When cubic ScWTcOs [F-43m] is calculated with r2SCAN, the formation energy with respect to competing phases is -38 meV atom⁻¹ and the DOS(EF) is 0.18 per eV per atom. When rhombohedral lanthanum monobromide (LaBr) [R-3m] is calculated with r2SCAN+rVV10, the V/N is 35.9 Å³/atom. When BiInTeSe2 [P63mc] (no spin) is calculated with HSE06+D3, the calculated band gap is 0.59 eV. We ran r2SCAN on cubic TiNb2Re [Fm-3m] and found that its vF (rms) is 5.61 10⁵ m/s.